Simulation summary

Q: What does PBE give for Mg2TiGeO6 [R3] ((0001)-plane biaxial strain: +1.5%, cell clamped out of plane)?
A: The theoretical minimum vertical band gap is 3.204 eV.

Task: estimate the PBE+D3(BJ) result for the lead tin arsenide PbSnAs2 [R3m] (remark: doubtful: the gap is so narrow that the bands may be crossed or inverted).
Answer: theoretical minimum vertical band gap 0.288 eV

Task: estimate the WC result for the tantalum vanadium molybdenum oxide TaVMoO8 [Cm] ((100)-plane biaxial strain: -4.5%, cell clamped out of plane).
Answer: theoretical minimum vertical band gap 1.669 eV

Q: What does HSE06@PBE give for ordered Hf0.25Zr0.75O2 [Pmm2] (under uniaxial strain of -0.8% in the [010] direction)?
A: The theoretical minimum vertical band gap is 6.266 eV.

Task: estimate the HSE06 result for a two-dimensional (2D) nanosheet of GeSb2SeTe3.
Answer: theoretical minimum vertical band gap 0.733 eV

Task: estimate the r²SCANh result for the scandium gallium oxide ScGaO3 [Pnma].
Answer: theoretical minimum vertical band gap 5.667 eV

Task: estimate the PBE0 result for the strontium indium vanadium oxide Sr2InVO6 [Fm-3m].
Answer: theoretical minimum vertical band gap 3.920 eV

Task: estimate the r2SCAN result for PbSi2N4 [P2_1/m].
Answer: theoretical minimum vertical band gap 1.338 eV

Task: estimate the HSE06@PBE result for Cd4Te3S [Cm].
Answer: theoretical minimum vertical band gap 1.049 eV

Task: estimate the PBEsol result for the copper gallium scandium oxide Cu2GaScO4 [P-3m1] (at the lattice parameters of Cu2GaAlO4).
Answer: theoretical minimum vertical band gap 1.936 eV

Task: estimate the HSE06@PBE result for Cd4SiS6 [Cc].
Answer: theoretical minimum vertical band gap 2.539 eV
Measurements on it find a band gap of 2.75 eV (monoclinic).

Q: What does PBE give for ordered Ge0.625Si0.375 [P3m1]?
A: The theoretical minimum vertical band gap is 0.460 eV.

Q: What does PBE0@PBE give for the lead zirconium oxide Pb3ZrO5 [I4/mcm] (at a pressure of 1.5 GPa)?
A: The theoretical minimum vertical band gap is 3.318 eV.

Task: estimate the HSE03 result for Cu2O [Pn-3m] (+2.4% biaxial strain in the (001) plane, other dimensions held).
Answer: theoretical minimum vertical band gap 1.661 eV
Measurements on unstrained Cu2O (Pn-3m) find a band gap of 2.0 eV (0 K).

Q: What does HSE06+D3(BJ) give for AgO4I [I-42m]?
A: The theoretical minimum vertical band gap is 2.336 eV.

Task: estimate the PBEsol result for SnHfSi2O8 [P3m1].
Answer: theoretical minimum vertical band gap 3.082 eV